Simulation summary

r²SCAN+rVV10 with HSE06 band edges gives Cl<sub>O</sub> in HfMo<sub>2</sub>O<sub>8</sub> (hafnium molybdate) (space group P-31c) (12i Wyckoff site with reduced coordinates (0.05, 0.36, 0.8)) (remark: further charges may be stable) a (+/0) defect level above the top of the valence band of 3.57 eV and a donor ionization energy (+/0) of 1.09 eV. r²SCAN with HSE06 band edges predicts that a Zr dopant on a La site (Zr_La) in AlZnLa₃S₇ (space group P6₃, hexagonal) (in the growth that favours it most) (remark: further charges may be stable) has a defect formation energy E^f for a mid-gap Fermi level of 1.19 eV. HSE gives La on Zr's site in monoclinic ZrO2 (space group P21/c) (remark: the host may rearrange around La_Zr(+1); the host may rearrange around La_Zr(+2)) a (2+/+) defect level above the top of the valence band of 0.28 eV and a (2+/+) defect level below the bottom of the conduction band of 4.93 eV. r²SCAN predicts that the (100) surface of DyCuW2O8 (space group P-1) (ending in half a plane of CuO2 over O, from the bulk band edges) (remark: 4f levels left out) has an electron affinity of 4.53 eV. r²SCAN with HSE06 band edges gives Li<sub>Zn</sub> in α-zinc metaphosphate (optimal growth conditions for forming the defect) (remark: further charges may be stable) a defect formation energy E^f for a mid-gap Fermi level of -0.47 eV. r²SCAN+rVV10 with HSE06 band edges predicts that P on S's site in AsS2 (space group P21) (site 2a at 0.4 0.82 0.25) (remark: further charges may be stable) has a (+/−) defect level above the top of the valence band of 0.69 eV and a (+/−) defect level below the bottom of the conduction band of 1.36 eV. r²SCAN with HSE06 band edges predicts that La<sub>Sr</sub> in SrAl<sub>2</sub>S<sub>4</sub> (strontium thioaluminate) (space group Fddd) (Wyck. 8a, frac. coords. 0.12 0.12 0.12) (remark: further charges may be stable) has a N<sub>unpaired</sub> (q = +1) of 0.00 and a N<sub>unpaired</sub> (q = 0) of 1. HSE predicts that the (1 1 0) surface plane of magnesium tungsten nitride Mg<sub>3</sub>WN<sub>4</sub> (space group Pmn2<sub>1</sub>) (top layer Mg, then N and Mg, from the bulk band edges) has an electron affinity of 0.56 eV. r²SCAN gives the (100) surface of Zr5N2 (space group C2/c) (ending in Zr over N) a work function of 2.99 eV. r²SCAN gives the (001) surface of SmRhZn (space group Pnma) (ending in Zn over Rh) a work function of 3.92 eV. r²SCAN+rVV10 gives the neptunium tin bromide NpSnBr<sub>6</sub> (space group C2/m) an absolute local spin moment on Np including SOC of 2.84 μ_B. r²SCAN predicts that neutral V<sub>Ni</sub> in LaNi<sub>2</sub>In intermetallic (space group Pmma) (lattice site 2e, (x, y, z) = (0.25, 0, 0.89), at the Ni-rich chemical potential) has a formation energy before relaxation of 0.88 eV and a change in total magnetization of 0.0 μ_B.